DFT results

Compound & Space group & System & Theory & Remark & Result \\
\hline
amorphous oxide of In and Zn in the atomic ratio 2:1 & - & In atom (bonded to 6 O; 3.78 Å from the defect) at an O vacancy holding two H (charge +2; as one H on metal and a hydroxyl; the missing O was bonded to 2 In and 2 Zn; nearest metals In at 2.0 Å, Zn at 2.1 Å, In at 2.7 Å, Zn at 3.3 Å and Zn at 3.4 Å) & LAK on r2SCAN geometries & such values missed their lab check, which had only other elements; a learned potential made the glass & C_Q (e²qQ/h) of ¹¹⁵In -172 MHz \\
diamond cubic silicon & No. 227 & substitutional As dopant adjacent to a substitutional In dopant (AsSi–InSi), charge 0, atom: As with 3 Si at 2.39 Å and 1 In at 2.62 Å, part of the defect & r2SCAN ΔSCF & such values missed their lab check; one k-point can split like atoms by about 0.3 eV & ΔE$_{B}$(As 3d) relative to As_Si (q = +1) -0.78 eV; As 3d BE shift due to initial-state effects, relative to the As-on-Si defect at q = +1 -0.80 eV; core-hole screening contribution to the As 3d binding-energy shift with respect to substitutional As_Si with charge +1 0.02 eV \\
the gas-phase dissociation GeF2(OH) → GeF(OH) + F & - & - & B2GP-PLYP-D3(BJ)//ωB97X-D3(BJ) & not checked against measurements & bond cleavage energy at 0 K 2.94 eV \\
AlH$_{2}$I* on Al/Sc-terminated Al$_{3}$Sc(111) & - & - & detailed balance with unit sticking on RPBE//rev-vdW-DF2 & the same calculation in rev-vdW-DF2 missed its lab check on binding energies; some starts fell apart, so it may be short-lived & base-10 logarithm of the desorption rate constant in s⁻¹ at 200 °C 4.7; base-10 logarithm of the desorption rate constant in s⁻¹ at 300 °C 6.8; base-10 logarithm of the desorption rate constant in s⁻¹ at 400 °C 8.2 \\
CF$_{3}$COOH adsorbed on the α-cristobalite SiO$_{2}$ (101) surface (4.9 single silanols nm⁻²) & - & molecular adsorption, coverage 0.61 nm⁻² & HSE06-D3//r2SCAN+rVV10 & the same calculation in r2SCAN+rVV10 missed its lab check & E$_{slab}$+ads − E$_{slab}$ − E$_{ads}$,free -0.86 eV \\
clean C54-TiSi$_{2}$(001) & - & S atom (in F3S; bonded to 3 F, and to Si of the surface) of reacted SF6 (split into F3S (on Si) and 3 × F (on Ti)), at a coverage of 0.64/nm² & r2SCAN on r2SCAN+rVV10 geometries & the thin slab distorts; the surface is metastable, as it has a lower form; other products may be lower & Bader atomic charge q(S) in the electronic ground state 1.79 e; final-state Bader charge of S, including the core-hole charge 1.23 e; core-hole-induced increase in the adsorbate's Bader electron count (overestimates CT) 1.04 \\
Rh & Fm-3m & interstitial O & r2SCAN + defect scattering theory & - & Δρ$_{0}$/c in the dilute limit 3.41 μΩ cm per at.% \\
beta-Si3N4 & P63/m & Mn on Si's site, charge -2, 5 unpaired electrons, no free-carrier scattering, 1e20 defects/cm³, averaged over directions & r2SCAN + T-matrix and Boltzmann transport & this method missed its lab check on dopants that give free carriers; the defect's scattering is probably a little low; leaves out scattering by the defect's spin or reorientation; may not be converged in the phonon mesh; this method makes the pure crystal's conductivity far too high; a defect's relative effect may be much too large & relative decrease in lattice thermal conductivity κ$_{L}$ at 300 K 64 % \\